With r²SCAN+rVV10//rev-vdW-DF2, we obtain for atomic H adsorbed on Ni/Si-terminated NiSi(111) precovered with 1.9 Me-amd per nm² (1.54 nm² cell, Me-amd: N,N'-dimethylacetamidinate) (remark: the same calculation in rev-vdW-DF2 missed its lab check on clean surfaces; the search may have missed a lower arrangement of the layer; the clean surface's cell may differ in width) a change in adsorption energy from the clean surface (positive if weaker) of 0.05 eV.
Calculations on the gas-phase addition VOCl3 + BCl3 → V(BCl2O)Cl4 with CCSD(T)//ωB97X-D3(BJ) (remark: not checked against measurements) yield a reaction enthalpy at 298 K of 53.4 kJ/mol.
With r²SCAN with a full core hole, we obtain for an O atom (neighbours Zn at 1.91 Å (which has 4 O), In at 2.10 Å (5 O), Zn at 2.14 Å (5 O), In at 2.31 Å (5 O)) in amorphous InGaZnO4 (cooled at 270 K/ps) (defect-free, quenched sample 7, 1 eV broadening, energy scale calibrated to ZnO's measured peak) (remark: not checked against measurements; a learned potential made the glass) a peak cross-section of the O K-edge absorption (1st of 2 peaks) of 1.00 Mb and a peak cross-section of the O K-edge absorption (2nd of 2 peaks) of 0.74 Mb.
Calculations on a C atom (in C4H10AlO4; bonded to 2 O and 2 C) of the adsorbed product of the step O-AlMe(OiPr)* + O3 → O-AlMe(OCMe2-OOOH)* (earlier: AlMe2(OiPr) monomer binds at O-H and loses Me as CH4) on hydroxylated α-Al2O3(0001), with 15.3 bridging OH per nm² (coverage 0.73 per nm²) with HSE06 ΔSCF on r²SCAN+rVV10 geometries (remark: its lab check passed, but had no case like this; the product may have lower forms) yield a core-level C 1s binding energy (from the vacuum level of the adsorbate-free surface, calibrated to one measured line) of 292.03 eV.
Calculations on the V_Ti–Br complex in titanium aluminide (TiAl) in P4/mmm (Br coordinated by 4 Ti and 8 Al, vacancy formation energy included, Br referenced to Br$_{2}$ gas and removed Ti to elemental Ti) with r²SCAN+rVV10 on rescaled r²SCAN geometries (remark: not checked against measurements; run without spin, though r2SCAN would give the crystal moments) yield a solution energy (without zero-point energy) of 2.11 eV and a solution energy (with zero-point energy from r2SCAN) of 2.13 eV.
Calculations on H$_{2}$(ads) → 2 H(ads) on Cp-covered Ir(211) (2.2 Cp nm⁻²) (surface cell area 1.82 nm²) with r²SCAN+rVV10//rev-vdW-DF2 (remark: the same calculation in rev-vdW-DF2 missed its lab check on clean surfaces' barriers; the saddle is mainly another motion than the bond's breaking; the clean surface's value is doubtful; the clean surface's cell may differ in width) yield an energy of the transition state less that on the clean surface, both relative to the gas of -0.03 eV.
Calculations on Au diffusion along the Cu(111)/Ti-terminated TiN(111) coincidence interface (4:3 coincidence cell, rotation angle 30°, TiN strained by -2.4% and -2.4%) with DFT-PBEsol (remark: the same calculation in r2SCAN missed its lab check; an idealized interface; may depend on the cell's width) yield an activation energy in the easiest direction minus the bulk's of -0.37 eV and an activation energy in the easiest direction minus the bulk's, plus the segregation energy of -0.62 eV.
With r²SCAN on r²SCAN+rVV10 geometries, we obtain for 2H-MoTe$_{2}$ (P63/mmc) with a substitutional Sb_Te density of 5.4×10²⁰ cm⁻³ (2.08% of the Te sublattice) (bulk layered compound, periodic impurities in the neutral charge state, lattice vectors from r2SCAN+rVV10 before doping, SOC off) (remark: not checked against measurements; the mass is rough, as the band is strongly mixed) a band velocity relative to the undoped band's (corrected for the array's band folding, at the Fermi surface) of 1.06.